Computed values

Q: What does r2SCAN+U give for MnRhZrO5 (P21/c)?
A: The calculated density is 6.24 g cm⁻³ and the energy above the convex hull of competing phases is 37 meV atom⁻¹.